We ran r2SCAN on the (10$\bar{1}$0) surface of Sc$_{4}$Ni$_{2}$ZnGa (space group R$\bar{3}$m, No. 166) (5.3-Å-thick slab) and found that its surface energy σ is 1.53 J/m2. When the (100) surface of FePtPdNi (space group I$\bar{4}$m2, No. 119) (3.8-Å-thick slab) is calculated with r2SCAN (remark: doubtful: it includes the strain energy of another functional's geometry), the surface energy σ is 2.02 J/m2. When the (110) surface of CsNa$_{2}$Bi (space group Fm$\bar{3}$m, No. 225) (11.5-Å-thick slab) is calculated with SevenNet-l3i5 (machine-learned potential) (remark: doubtful: the cells may differ in a second way, such as a distortion that only some of them made, so their differences needn't come from the stated change), the surface energy σ is -0.09 J/m2. We ran PBEsol on the (100) surface of Ca$_{4}$Zn$_{3}$In (space group I4/mmm, No. 139) (10.4-Å-thick slab) and found that its surface energy σ is 0.74 J/m2. We ran LDA on the (100) surface of ScCuB (space group Cmcm, No. 63) (3.4-Å-thick slab) (remark: doubtful: it includes the strain energy of another functional's geometry) and found that its surface energy σ is 2.28 J/m2. We ran SG4 on the (100) surface of BaZnBiSb (space group I4/mmm, No. 139) (11.3-Å-thick slab) (remark: doubtful: it includes the strain energy of another functional's geometry) and found that its surface energy σ is 0.63 J/m2. We ran TM on the (001) surface of MoPd$_{12}$ (space group Im$\bar{3}$, No. 204) (7.3-Å-thick slab) (remark: doubtful: it includes the strain energy of another functional's geometry) and found that its surface energy σ is 2.19 J/m2. We ran r2SCAN on the (11$\bar{2}$0) surface of La$_{2}$LuScO$_{6}$ (space group P$\bar{6}$m2, No. 187) (3.8-Å-thick slab) and found that its surface energy σ is 1.02 J/m2. When the (100) surface of Sc$_{2}$Ga$_{3}$AlN$_{6}$ (space group C2/m, No. 12) (13.6-Å-thick slab) is calculated with mBEEF (remark: doubtful: it includes the strain energy of another functional's geometry), the surface energy σ is 2.14 J/m2. When the (010) surface of W2Ga2Al7 (space group C2/m) (12.2 Å film) is calculated with optB86b-vdW (remark: doubtful: it includes the strain energy of another functional's geometry), the surface energy σ is 1.49 J/m2. We ran PBEsol on the (110) surface of VWGe$_{4}$ (space group P4/mmm, No. 123) (6.9-Å-thick slab) and found that its surface energy σ is 1.90 J/m2. We ran HSE06 on the (11-20) surface of CoAg2Al2 (space group R3m) (4.2 Å film) (remark: doubtful: it includes the strain energy of another functional's geometry) and found that its surface energy σ is 1.12 J/m2.